Simulation summary

DFT (PBEsol) run on Hg4ZnSeTe4 in #160 finished: a = 4.490 Å, c-axis length = 55.00 Å, calculated density = 7.559 g cm⁻³, nearest-neighbor distance averaged over all atoms = 2.712 Å, separation of the closest pair of atoms = 2.630 Å
DFT (PBE) run on NiPtCo2O4 in P2/m finished: a = 4.888 Å, cell parameter along the b axis = 2.835 Å, c-axis length = 6.066 Å, calculated density = 8.937 g cm⁻³, nearest-neighbor distance averaged over all atoms = 1.899 Å, average distance from Ni to its 2 nearest neighbors = 1.894 Å